Crystal  Space group  Case  Theory  Remark  Result
interstitial O in amorphous InGaZnO4  -  at a site where it rests at charge 0 as a peroxide ion, with O bonded to Ga at 2.00 Å, Zn at 2.28 Å, and O bonded to Ga at 1.93 Å, Zn at 2.14 Å, In at 2.43 Å  HISS  a learned potential made the glass; not checked against measurements, and a related check on crystals missed; one site in one model  (2-/0) level's depth below the conduction band minimum 1.34 eV
interstitial H in amorphous In2O3 (in cells of 150 atoms)  -  150-atom sample no. 3  HISS  a learned potential made the glass; not checked against measurements  E_CBM − ε(+1/-1) for the lowest-energy site at each q (hydride only at q = -1) -1.20 eV; depth of the thermodynamic transition level ε(+1/-1) below the CBM, using the most stable site for each charge -1.20 eV
interstitial oxygen in amorphous indium zinc oxide (In:Zn = 1:2)  -  mean over sites  r2SCAN  a learned potential made the glass; not checked against measurements, and a related check on crystals missed; the RPA puts such levels lower in energy  (2-/0) level's depth below the conduction band minimum 0.59 eV
single F-for-O substitution in an amorphous oxide with cation composition In:Ga:Zn = 2:3:1  -  at an O site originally bonded to Ga at 1.88 Å, Ga at 2.02 Å, Zn at 2.12 Å, In at 2.22 Å  DD-PBE0  a learned potential made the glass; not checked against measurements; one site in one model; one of its charges may have a lower form; includes a lasting rearrangement of the glass  (-/+) level's depth below the conduction band minimum -0.65 eV
O interstitial in amorphous In-Ga-Zn-O (In:Ga:Zn = 4:1:1)  -  at a site where it rests at charge 0 as a peroxide ion, with O bonded to Ga at 2.00 Å, In at 2.26 Å, Zn at 2.30 Å, and O bonded to Zn at 1.99 Å, Ga at 2.03 Å, In at 2.28 Å  HSE06  a learned potential made the glass; not checked against measurements, and a related check on crystals missed; a single hole may be bound too weakly; one site in one model; includes a lasting rearrangement of the glass  (-/0) level's depth below the conduction band minimum 1.13 eV; (2-/-) level's depth below the conduction band minimum 0.95 eV; (-/0) level relative to the valence band maximum 1.24 eV; (2-/-) level relative to the valence band maximum 1.42 eV
N_O defect in a-Ga-Zn-O (Ga/Zn = 1/2)  -  at an O site originally bonded to Ga at 1.77 Å, Zn at 1.90 Å, Zn at 1.96 Å  DD-PBE0  a learned potential made the glass; not checked against measurements, and a related check on crystals missed; a single hole may be bound too weakly; one site in one model  (0/+) level's depth below the conduction band minimum 1.47 eV; (-/0) level's depth below the conduction band minimum 1.24 eV; (0/+) level relative to the valence band maximum 2.51 eV; (-/0) level relative to the valence band maximum 2.75 eV
interstitial H in amorphous In-W oxide (In:W = 5:1)  -  mean over samples  HSE06  a learned potential made the glass; not checked against measurements; the RPA puts such levels lower in energy; single trapped electrons weren't searched, and may be lower in hybrids  E_CBM − ε(+1/-1) for the lowest-energy site at each q (hydride only at q = -1) -0.68 eV; depth of the thermodynamic transition level ε(+1/-1) below the CBM, using the most stable site for each charge -0.25 eV
V_O defect in amorphous Ga-Zn oxide, Ga/Zn = 1/5  -  mean over samples  HSE06 (relaxed in HSE06)  a learned potential made the glass; not checked against measurements; the RPA puts such levels lower in energy  depth of the thermodynamic transition level ε(+2/0) below the CBM, using the most stable site for each charge 0.04 eV
H interstitial in amorphous In-Hf-Zn-O (In:Hf:Zn = 3:1:2)  -  145-atom sample no. 6  HSE06 (relaxed in HSE06)  a learned potential made the glass; not checked against measurements; the RPA puts such levels lower in energy  E_CBM − ε(+1/-1) for the lowest-energy site at each q (hydride only at q = -1) -0.77 eV; depth of the thermodynamic transition level ε(+1/-1) below the CBM, using the most stable site for each charge -0.17 eV
O interstitial in amorphous In-Ga-Zn-O (In:Ga:Zn = 1:1:2)  -  at a site where it rests at charge 0 as a peroxide ion, with O bonded to Zn at 1.97 Å, In at 2.17 Å, and O bonded to Zn at 2.06 Å, Zn at 2.06 Å, Zn at 2.41 Å  HSE06  a learned potential made the glass; not checked against measurements, and a related check on crystals missed; a single hole may be bound too weakly; one site in one model  (-/0) level's depth below the conduction band minimum 0.30 eV; (2-/-) level's depth below the conduction band minimum 1.32 eV; (-/0) level relative to the valence band maximum 2.26 eV; (2-/-) level relative to the valence band maximum 1.25 eV
Fe_B in free-standing monolayer h-BN  -  -  r²SCAN+rVV10  the conduction band edge is a weakly bound state; such values missed their lab check  (0/+) level's depth below the conduction band minimum 5.43 eV; (-/0) level's depth below the conduction band minimum 1.87 eV
interstitial H in amorphous In-Hf oxide (In:Hf = 5:1)  -  155-atom sample no. 4  HSE06 (relaxed in HSE06)  a learned potential made the glass; not checked against measurements; the RPA puts such levels lower in energy  E_CBM − ε(+1/-1) for the lowest-energy site at each q (hydride only at q = -1) -0.94 eV; depth of the thermodynamic transition level ε(+1/-1) below the CBM, using the most stable site for each charge -0.18 eV
N_O defect in a-Ga-Zn-O (Ga/Zn = 1/1)  -  at an O site originally bonded to Ga at 1.86 Å, Ga at 1.87 Å, Zn at 1.93 Å  DD-PBE0  a learned potential made the glass; not checked against measurements, and a related check on crystals missed; one site in one model  (-/+) level's depth below the conduction band minimum 2.22 eV; (-/+) level relative to the valence band maximum 2.20 eV
an O vacancy in amorphous In-Nb oxide (In:Nb = 5:1)  -  mean over sites  r2SCAN  a learned potential made the glass; not checked against measurements; the RPA puts such levels lower in energy; single trapped electrons weren't searched, and may be lower in hybrids; at some sites another trap is over 1 eV lower  Ec − Et(+2/0), both charges kept at one site -0.31 eV
tetragonal PbTiO3  P4mm  interstitial Zn  HSE06  a lower state may be missing; the host's gap is unsure; this method missed its lab check  (+/2+) level's depth below the conduction band minimum 0.41 eV
ordered Sc0.125Al0.875N  Cm  Mo-for-Al substitution (MoAl), an ordered alloy, on the 2a site with 4 N neighbours at a mean 1.91 Å  HSE06  less sure for a partly filled d or f shell; a charge may not be stable; the host's gap may be too narrow  (2-/-) level's depth below the conduction band minimum 0.13 eV
interstitial oxygen in amorphous indium zinc oxide (In:Zn = 5:1)  -  at a site where it rests at charge 0 as a peroxide ion, with O bonded to In at 2.26 Å, In at 2.33 Å, and O bonded to Zn at 2.06 Å, In at 2.29 Å, In at 2.36 Å  HSE06 (relaxed in HSE06)  a learned potential made the glass; not checked against measurements, and a related check on crystals missed; one site in one model; includes a lasting rearrangement of the glass; a lower form of another sort isn't counted  (2-/-) level's depth below the conduction band minimum 0.99 eV; (2-/-) level relative to the valence band maximum 0.85 eV